First-principles data

We ran PW91 on Mo substituting for Mn in L10 MnGa (P4/mmm) (under +1.5% of biaxial strain in the (001) plane, 6.25% Mo) and found that its density of states within about 0.4 eV of the Fermi level is 0.548 states/eV per atom, its spin polarisation near the Fermi level is -26.50 %, its net spin moment of the cell is 37.59 μB and its largest spin moment on one atom is 2.595 μB.
When Fe4LaP12 (Im-3) is calculated with PBEsol, the density of states within about 0.4 eV of the Fermi level is 0.292 states/eV per atom.
When InAl3Sb3N (R3m) is calculated with r2SCAN, the density of states within about 0.4 eV of the Fermi level is 0.300 states/eV per atom and the energy of mixing from In4Sb3N and Al4Sb3N in the P-43m structure is -8.732 meV/atom.
When Te_Se (site 2 of 3) in Ti2SSe3 (P3m1) (1 out of 12) is calculated with r²SCAN+D3(BJ), the density of states within about 0.4 eV of the Fermi level is 0.235 states/eV per atom.
We ran LDA on HfNbC2 (P4/mmm) and found that its density of states within about 0.4 eV of the Fermi level is 0.286 states/eV per atom.
We ran PBEsol on La_Y in Ru2YSi2 (I4/mmm) (1 out of 5) and found that its density of states within about 0.4 eV of the Fermi level is 0.519 states/eV per atom.
When VMoSSe3 (P3m1) is calculated with LDA, the density of states within about 0.4 eV of the Fermi level is 0.375 states/eV per atom, the spin polarisation near the Fermi level is -16.55 % and the largest spin moment on one atom is 0.689 μB.
We ran PBE+D3(BJ) on PtSnTe4 (P2/m) and found that its density of states within about 0.4 eV of the Fermi level is 0.401 states/eV per atom.
We ran PBE on HfTiSi4 (P2/c) and found that its density of states within about 0.4 eV of the Fermi level is 0.333 states/eV per atom.
When Hg_Ga in FeSi-type GaPt (1 out of 16) is calculated with r2SCAN (remark: doubtful), the density of states within about 0.4 eV of the Fermi level is 0.269 states/eV per atom.
When Al_Cd in CdPd5Se (P4/mmm) (1 out of 4) is calculated with r2SCAN, the density of states within about 0.4 eV of the Fermi level is 0.338 states/eV per atom.
When GeSi9C4 (Cm) is calculated with GFN1-xTB (tight binding), the density of states within about 0.4 eV of the Fermi level is 0.117 states/eV per atom.
We ran optB88-vdW on B_C (next to 3 Ti and 3 Zr) in Ti2ZrC3 (P-3m1) (1 out of 12) and found that its density of states within about 0.4 eV of the Fermi level is 0.194 states/eV per atom.
When Ni_Co in PtCo2Fe (C2/m) (x_Ni = 12.5%) is calculated with PBEsol, the density of states within about 0.4 eV of the Fermi level is 1.032 states/eV per atom, the spin polarisation near the Fermi level is -47.25 %, the net spin moment of the cell is 23.99 μB and the largest spin moment on one atom is 2.547 μB.
We ran r2SCAN on Zr_Hf (site 2 of 4) in TiHf4C2N3 (Cm) (1 out of 12) and found that its density of states within about 0.4 eV of the Fermi level is 0.246 states/eV per atom.
When W_Re in RuReTi2 (Fm-3m) (1 out of 8) is calculated with optB88-vdW, the density of states within about 0.4 eV of the Fermi level is 0.688 states/eV per atom.
When a neutral O vacancy (next to 3 Fe) in In2MnFeO6 (P-6m2) (30-atom cell) is calculated with LDA, the density of states within about 0.4 eV of the Fermi level is 0.353 states/eV per atom, the spin polarisation near the Fermi level is -43.40 %, the net spin moment of the cell is 19.5 μB and the largest spin moment on one atom is 3.351 μB.
We ran LDA on V_Co⁰ (site 1 of 2) in NiCo3Si8 (I4/mmm) (simulation box of 24 atoms) and found that its density of states within about 0.4 eV of the Fermi level is 0.246 states/eV per atom.
We ran LDA on E-phase NiTiSi and found that its density of states within about 0.4 eV of the Fermi level is 0.562 states/eV per atom.
We ran r2SCAN on C_N (next to 2 Ta and 4 W) in MoW2TaN4 (Amm2) (x_C = 25%) and found that its density of states within about 0.4 eV of the Fermi level is 0.354 states/eV per atom.
When 4H-Au (P6_3/mmc) is calculated with PBEsol, the density of states within about 0.4 eV of the Fermi level is 0.283 states/eV per atom.
We ran PBEsol on B substituting for C (next to 3 Nb and 3 Ta) in Ti2NbTa2C5 (R3m) (6.67% B) and found that its density of states within about 0.4 eV of the Fermi level is 0.297 states/eV per atom.
We ran r2SCAN on Ba3SrAg8As8 (I4/mmm) and found that its density of states within about 0.4 eV of the Fermi level is 0.306 states/eV per atom.
We ran PBE on AlInScAs3 (P3m1) and found that its density of states within about 0.4 eV of the Fermi level is 0.290 states/eV per atom.